L12 Zn₃Nb (space group Pm3̄m, No. 221) | r²SCAN | average phonon frequency of the Nb atoms 192 cm-1 | average phonon frequency of the Zn atoms 157 cm-1
RbScCr2O8 (space group C2/m), electrons | HSE06+SOC | maximum PF/τ at 300 K 6.2 ×10¹⁰ W/(m K² s) | maximum PF/τ at 600 K 16 ×10¹⁰ W/(m K² s) | maximum PF/τ at 900 K 22 ×10¹⁰ W/(m K² s)
Pt₂SeS₃ (space group C2/m, No. 12), at a temperature of 600 K | r2SCAN+rVV10 | heat-carrier mean free path (median) 100 nm | median velocity of the phonons responsible for heat conduction 2.8 km/s | median lifetime of heat-carrying phonons 30 ps
SnAlO₃ (space group P3̄1m, No. 162) | r²SCAN | specific heat cv at 298 K 0.453 J g⁻¹ K⁻¹